Simulation summary

Crystal  Symmetry  Theory  Remark  Incompressibility [GPa]
Pt2AgB  P21/m  PBEsol  doubtful: it relaxed to a cell whose proportions differ from the given one's by over 8%  203
HgZnS2  I-42d  PBEsol  -  69
Sc3HfCu2  P4mm  r2SCAN  -  84
Rb2KTaNb2O9  P3m1  PBEsol  -  125
BeCuAgCl4  I-4  r2SCAN  -  25
Ca5Pd4Au  P4/mmm  PET-OMAD-S (machine-learned potential)  -  59
Ti4NiAg  P4/mmm  EAM (force field)  -  105
HfFe5  F-43m  r2SCAN  -  166
Cu4SnPb7  P-43m  PET-OMat-S (machine-learned potential)  -  44
Fe3CoNi4  R3m  PET-OMat-S (machine-learned potential)  -  43
Nb4WGe3  I4/mcm  PBEsol  -  209
VPt2SSe5  Cm  rVV10  -  45
Si2CSn  Fmm2  PBEsol  -  100
BeZnTe2  Pmc21  PET-MAD-S 1.6+D3(BJ) (machine-learned potential)  -  52
Ra2BiSb3O12  C2  PET-MAD-S 1.6 (machine-learned potential)  -  81
Mg4Pd2Ag3  P-3m1  PBEsol  -  89
LaY2AlO6  R3  SevenNet-l3i5+D3(BJ) (machine-learned potential)  -  149
W2SiC  Pmm2  r2SCAN  -  261
ordered PbS0.25Se0.75  P21/m  PET-OMAD-S (machine-learned potential)  -  49
Zn3Hg2Se2Te3  Cm  Stillinger-Weber (force field)  -  55
Sc4Ru3Ga  R-3m  SevenNet-l3i5 (machine-learned potential)  -  130
Ta3VW4  P4/mmm  PET-OMAD-S (machine-learned potential)  -  235
MgZnSnO4  Imma  SevenNet-0 (machine-learned potential)  -  134
Ca4Ga8Sn3Ge  I4/mmm  PET-MAD-S 1.6 (machine-learned potential)  -  43